Calculated properties

We ran HSE06 on r2SCAN geometries on an O atom (bonded to 2 Ga and 1 Zn; 3.14 Å from the defect) at interstitial H (charge +1; as a hydroxyl; nearest metals Zn at 2.5 Å, Ga at 2.5 Å, Zn at 2.5 Å, Ga at 2.7 Å and Zn at 3.0 Å) in amorphous InGaZnO4 of low density (5.53 g/cm³) (remark: such values missed their lab check; a learned potential made the glass) and found that its ¹⁷O QCC (C_Q) is 5.56 MHz.

When an O atom (bonded to 3 In and 1 Zn; 3.92 Å from the defect) at interstitial H (charge -1; as H on metal; nearest metals In at 1.8 Å, In at 2.0 Å, In at 3.0 Å, Ga at 3.0 Å and Zn at 3.2 Å) in amorphous phase of In-Ga-Zn-O with 2:1:2 cation stoichiometry is calculated with DFT-r2SCAN (remark: such values missed their lab check; a learned potential made the glass; usually not the lowest form at this charge), the ¹⁷O QCC (C_Q) is 3.79 MHz and the EFG tensor asymmetry is 0.44.